Simulation summary

| crystal | space group | case | measured | theory | remark | result |
|---|---|---|---|---|---|---|
| HfGe2 (hafnium digermanide) | Amm2, #38 | - | - | r2SCAN | - | bulk elastic modulus 120 GPa |
| FeAl7Mo8O24 | Pm, #6 | - | - | r²SCAN+U | - | bulk elastic modulus 126 GPa |
| LaHf3N4 | P63/mmc, #194 | - | - | r2SCAN | - | density ρ 11.73 g/cc; formation energy ΔE_cp relative to the most competing phases 43 meV/atom; cohesion energy 7.09 eV/atom; DOS(E_F) 0.30 per eV per atom |
| PtSi2 | Fm-3m | dilute Sb solute | - | r2SCAN | - | solution energy of Sb 1.64 eV; enthalpy of dissolution per Sb atom at saturation 1.81 eV; change in supercell volume due to one Sb atom 13.6 Å³; enthalpy of solution at saturation relative to that from the pure element 0.18 eV |
| Ni7Pd3Au2 (001) surface | P-1, #2 | - | - | r2SCAN | - | r2SCAN molecular adsorption energy of O2 -0.44 eV |
| CaGa4O7 | C2/c, #15 | - | - | r2SCAN | - | shear modulus of elasticity 37 GPa; Young's modulus (Y) 99 GPa |
| NaLiTe | Pnma, #62 | - | - | optB86b-vdW | - | ΔH_f -1.0 eV/atom |
| BaPd2Sn | Pmmn | - | - | r2SCAN | - | bulk elastic modulus 53 GPa |
| Sc2Sn3Br12 | R3c, #161 | - | - | r²SCAN+rVV10 | - | density ρ 4.59 g/cc; formation energy ΔE_cp relative to the most competing phases 26 meV/atom; cohesion energy 3.49 eV/atom |
| BaC6 | P63/mmc, #194 | - | - | r²SCAN+rVV10 | - | bulk elastic modulus 152 GPa |
| Sb2TeSe2 | Pnma, #62 | - | - | r²SCAN+D4 | - | net spin moment 0.0 Bohr magnetons per atom |
| Cs2NaFe2Co10As36 | P-3, #147 | - | - | r2SCAN | the magnetic order is undecided | highest magnetic moment on any atom 0.10 μ_B; saturation magnetization 0.01 T; magnitude of the spin polarization at the Fermi level 58 %; E(lowest non-FM order) − E(FM) 1 meV per magnetic atom |
| MgAs2O6 | P-31m | (11-22) surface | - | r²SCAN+rVV10 | - | surface formation energy 1.4 J/m^2 |
| SrGa2B2O7 | Cmcm | - | - | r2SCAN | - | calculated lowest direct bandgap 4.94 eV |
| trirutile magnesium bismuthate | - | - | optical gap 1.61 eV (diffuse reflectance) | r2SCAN | - | calculated lowest direct bandgap 0.10 eV |
| Cs2Sb2TeS3 | P-1, #2 | - | - | r²SCAN+rVV10 | - | density ρ 4.43 g/cc; formation energy ΔE_cp relative to the most competing phases 16 meV/atom; cohesion energy 3.18 eV/atom |
| Sc3C2Cl | P-3m1, #164 | - | - | r²SCAN+rVV10 | - | density ρ 3.62 g/cc; formation energy ΔE_cp relative to the most competing phases -62 meV/atom; cohesion energy 6.14 eV/atom |
| S4O11 | P21 | - | - | r²SCAN+rVV10 | - | self-trapped hole level depth 2.97 eV; E_ST(h⁺) 1.15 eV |
| ThNi3 | Immm | - | - | r²SCAN+rVV10 | the magnetic order is undecided | net spin moment 0.1 Bohr magnetons per atom |
| Na2Li2Ru7Ga2Al6 | Cmcm, #63 | - | - | r²SCAN+rVV10 | - | net spin moment 0.0 Bohr magnetons per atom |
| Sc3Nb3C5 | Cm, #8 | - | - | r2SCAN | - | mean atomic volume 13 Å³ per atom |
| Be3N2 (beryllium nitride) | P63/mmc, #194 | - | formation enthalpy -136.5 kcal/mol (β, hexagonal, 298 K) | HSE06 | - | ΔH_f -1.1 eV/atom |
| TlAcTe2 | R-3m | - | - | HSE06 | - | calculated lowest direct bandgap 2.27 eV; bandgap calculated with spin–orbit coupling (SOC) 1.62 eV |
| RaSi2S5 | Fd-3m, #227 | - | - | HSE06 | - | calculated bandgap energy 3.8 eV |